Calculated properties

Ta2Si3C5 (P3m1); DFT-PBEsol; lowest ω_opt(Γ) (< 0 if imaginary): 56.40 cm⁻¹